First-principles data

monoclinic Ca4Al2Si2O11 (C2)
functional: r²SCAN
powder d: 0.41 pm/V
largest d with pump and harmonic polarised alike: 0.68 pm/V
Miller ratio: 0.038 pm/V